Simulation summary

compound & symmetry & case & theory & remark & highest Γ-point phonon frequency [cm⁻¹] \\
\hline
orthorhombic Be2ZnSSe2 & Cmc2_1, orthorhombic & - & PBEsol & without LO-TO splitting & 543 \\
cubic MnRuAuAl & F-43m, cubic & - & HSE06 & without LO-TO splitting & 265 \\
c-trizirconium tetranitride & - & ε_biax = +1% in the (001) plane & r2SCAN & without LO-TO splitting & 673 \\
L12 Pt3In & Pm-3m & - & LDA & without LO-TO splitting & 195 \\
tetragonal SrYAl4 & I-4m2, tetragonal & - & PET-OMat-S (machine-learned potential) & without LO-TO splitting & 393 \\
AlB2-type chromium diboride & - & under biaxial strain of +2.25% in the (11-20) plane, other dimensions fixed & PBEsol & without LO-TO splitting & 909 \\
tetragonal Ti3Co2Cu & P4/mmm, tetragonal & under biaxial strain of +3% in the (001) plane, other dimensions fixed & PET-OMat-S (machine-learned potential) & without LO-TO splitting & 263 \\
tetragonal Nb2CrZn & P4/mmm, tetragonal & - & PET-OMat-S (machine-learned potential) & without LO-TO splitting & 263 \\
Nb3Zn2In & P4/mmm & - & MACE-MPA-0 (machine-learned potential) & without LO-TO splitting & 214 \\
rhombohedral ordered Cd0.8Zn0.2S0.6Te0.4 & R3m, rhombohedral & - & PBEsol & without LO-TO splitting & 308 \\
hexagonal argentous fluoride & P6_3/mmc, hexagonal & ε_biax = -2.4% in the (0001) plane & r2SCAN & without LO-TO splitting & 353 \\
orthorhombic ordered Sn0.5Si0.5PbO4 & Cmmm, orthorhombic & - & r2SCAN & without LO-TO splitting & 744 \\
Cs2AgRhCl6 & P-3m1 & - & PBEsol & without LO-TO splitting & 314 \\
tetragonal ordered Mg0.2Cd0.8Te & I-4m2, tetragonal & - & r2SCAN & without LO-TO splitting & 267 \\
rhombohedral Na5Al2 & R-3m, rhombohedral & - & HSE06 & without LO-TO splitting & 294 \\
tetragonal ordered Ga0.2Al0.8P0.4As0.6 & I-4m2, tetragonal & - & PET-MAD-S 1.6 (machine-learned potential) & without LO-TO splitting & 439 \\
trigonal Cu3AuSn2 & P-3m1, trigonal & - & PET-OMat-S (machine-learned potential) & without LO-TO splitting & 165 \\
hexagonal SrPd2In & P6_3/mmc, hexagonal & under uniaxial strain of +0.5% in the [11-20] direction & PET-OMat-S (machine-learned potential) & without LO-TO splitting & 171 \\
orthorhombic ordered Ga0.2Al0.8P0.2As0.8 & Imm2, orthorhombic & - & GFN1-xTB (tight binding) & without LO-TO splitting & 408 \\
cubic CoAl7 & Fm-3m, cubic & fixed CoPd7 cell & PBEsol & without LO-TO splitting & 424 \\
tetragonal dimercury difluoride & I4/mmm, tetragonal & at a pressure of 8 GPa & PET-OMat-S+D3(BJ) (machine-learned potential) & without LO-TO splitting & 313 \\
orthorhombic ordered SnSe0.6Te0.4 & Immm, orthorhombic & - & WC & without LO-TO splitting & 146 \\
rhombohedral Ni4Au & R-3m, rhombohedral & - & r2SCAN & without LO-TO splitting & 280 \\
rhombohedral CaIn4Sb2 & R-3m, rhombohedral & - & PBEsol & without LO-TO splitting & 167 \\